{"compound": "Ga2O3 (amorphous)", "system": "Ga atom (bonded to 4 O; 3.77 Å from the defect) at an O vacancy (charge 0; the missing O was bonded to 3 Ga; nearest metals Ga at 1.5 Å, Ga at 1.6 Å, Ga at 2.2 Å, Ga at 3.4 Å and Ga at 3.5 Å)", "method": "DFT (r2SCAN)", "remark": "such values missed their lab check; a learned potential made the glass", "⁷¹Ga quadrupole coupling constant (C_Q) [MHz]": 15.7, "quadrupolar asymmetry parameter ηQ": 0.26}
{"compound": "amorphous In-Ga-Zn oxide (In:Ga:Zn = 1:4:1)", "system": "Ga atom (bonded to 5 O; 3.53 Å from the defect) at interstitial H (charge +1; as a hydroxyl; nearest metals In at 2.4 Å, Ga at 2.5 Å, Ga at 2.6 Å, Ga at 2.8 Å and Ga at 3.0 Å)", "method": "DFT (r2SCAN)", "remark": "such values missed their lab check; a learned potential made the glass", "⁷¹Ga quadrupole coupling constant (C_Q) [MHz]": -15.3, "quadrupolar asymmetry parameter ηQ": 0.62}
{"compound": "reduced-density amorphous InGaZnO4 (ρ = 5.53 g cm⁻³)", "system": "Ga atom (neighbours O at 1.80, 1.89 and 1.90 Å; H at 1.58 Å; nearest metal In at 3.05 Å; 1.58 Å from the defect) at an O vacancy holding one H (charge +1; as H on metal; the missing O was bonded to 1 In, 2 Ga and 1 Zn; nearest metals Ga at 1.7 Å, In at 2.5 Å, Ga at 2.6 Å, Zn at 2.7 Å and Ga at 3.4 Å)", "method": "HSE06 on r2SCAN geometries", "remark": "such values missed their lab check; a learned potential made the glass", "⁷¹Ga quadrupole coupling constant (C_Q) [MHz]": -26.6, "quadrupolar asymmetry parameter ηQ": 0.31}
{"compound": "amorphous InGaZnO_x (In/Ga/Zn molar ratio 1/2/1)", "system": "Ga atom (bonded to 4 O; 3.92 Å from the defect) at interstitial H (charge -1; as a hydroxyl; nearest metals In at 2.5 Å, In at 2.6 Å, In at 2.6 Å, Ga at 2.9 Å and In at 3.0 Å)", "method": "DFT (r2SCAN)", "remark": "such values missed their lab check; a learned potential made the glass; it may ionize in a larger cell; metals trap two of the electrons, and in HSE06 such forms are almost never as stable as charge +1; includes a lasting rearrangement of the glass", "⁷¹Ga quadrupole coupling constant (C_Q) [MHz]": -15.7, "quadrupolar asymmetry parameter ηQ": 0.80}
{"compound": "amorphous InGaZnO_x (In/Ga/Zn molar ratio 4/2/3)", "system": "Ga atom (bonded to 4 O; 3.42 Å from the defect) at interstitial H (charge -1; as H on metal; nearest metals In at 2.0 Å, In at 2.0 Å, In at 2.3 Å, Zn at 3.0 Å and Zn at 3.0 Å)", "method": "HSE06 on r2SCAN geometries", "remark": "such values missed their lab check; a learned potential made the glass; usually not the lowest form at this charge; includes a lasting rearrangement of the glass", "⁷¹Ga quadrupole coupling constant (C_Q) [MHz]": 21.7}
{"compound": "amorphous In-Ga oxide (In:Ga = 1:1)", "system": "Ga atom (bonded to 5 O at 1.90 to 1.99 Å), defect-free, quenched sample 2", "method": "DFT (r2SCAN)", "remark": "such values missed their lab check; a learned potential made the glass", "⁷¹Ga quadrupole coupling constant (C_Q) [MHz]": 14.0, "quadrupolar asymmetry parameter ηQ": 0.68}
{"compound": "amorphous InGaO_x (In/Ga = 1/5)", "system": "Ga atom (bonded to 5 O; 3.76 Å from the defect) at interstitial H (charge -1; as H on metal; nearest metals Ga at 1.6 Å, Ga at 2.6 Å, Ga at 3.1 Å, Ga at 3.2 Å and Ga at 3.3 Å)", "method": "HSE06 on r2SCAN geometries", "remark": "such values missed their lab check; a learned potential made the glass; usually not the lowest form at this charge", "⁷¹Ga quadrupole coupling constant (C_Q) [MHz]": 18.8}
{"compound": "amorphous InGaZnO_x (In/Ga/Zn molar ratio 3/1/2)", "system": "Ga atom (bonded to 4 O at 1.81 to 1.90 Å), defect-free, melt-quenched sample 5", "method": "LAK on r2SCAN geometries", "remark": "such values missed their lab check; a learned potential made the glass", "⁷¹Ga quadrupole coupling constant (C_Q) [MHz]": -13.0}